{"compound": "Ti2AgAl3", "space_group": "Cmmm", "method": "TPSS", "density of states within about 0.2 eV of the Fermi level [states/eV per atom]": 0.495}
{"compound": "YAgMgCa", "space_group": "F4̄3m", "system": "under uniaxial strain of +3.6% in the [110] direction", "method": "DFT (r2SCAN)", "remark": "without LO-TO splitting", "highest zone-center phonon [cm-1]": 232}
{"compound": "Cd2Fe3Si", "space_group": "R-3m", "method": "SevenNet-0 (machine-learned potential)", "remark": "without LO-TO splitting", "highest zone-center phonon [cm-1]": 383}
{"compound": "InCu₅", "space_group": "P6̄2m", "method": "DFT (r2SCAN)", "formation energy [eV/atom]": 0.01}
{"compound": "titanium aluminide", "space_group": "Fd3̄m", "method": "DFT (r2SCAN)", "magnetic moment [μB/atom]": 0.71}
{"compound": "Al₄Zn₃Sr", "space_group": "P4/mmm", "method": "PET-MAD-S 1.6 (machine-learned potential)", "formation energy [eV/atom]": -0.22}
{"compound": "Mo₂BSi", "space_group": "P6₃/mmc", "system": "with the lattice vectors of Mo₂BGe", "method": "DFT (LDA)", "density of states within about 0.2 eV of the Fermi level [states/eV per atom]": 0.530}
{"compound": "Zn₂Ag₃CuY", "space_group": "Fmm2", "method": "PET-OMat-S (machine-learned potential)", "formation energy [eV/atom]": -0.21}